Calculated properties

DFT-PBE gives Sn2Zn2Ba (space group P4/nmm) a magnetic moment of 0.00 μB/atom. r2SCANh gives half-Heusler LiCdAs (space group F-43m) a magnetic moment of 0.00 μB/atom. DFT (r2SCAN) gives A-site-ordered perovskite Ru4Cu3NaO12 a magnetic moment of 0.30 μB/atom. DFT (r2SCAN) gives double perovskite NbLa2LiO6 a magnetic moment of 0.00 μB/atom. DFT-PBE predicts that Al2Co2FeTi (space group P-3m1) has a magnetic moment of 0.00 μB/atom. DFT (r2SCAN) predicts that Pb2GeC12F6 (space group P1) has a magnetic moment of 0.00 μB/atom. r2SCAN+D4 gives C5H5NBrCl (space group P21/m) a magnetic moment of 0.00 μB/atom. r2SCAN+U predicts that MnCoLaRaO6 (space group P-1) has a magnetic moment of 0.00 μB/atom.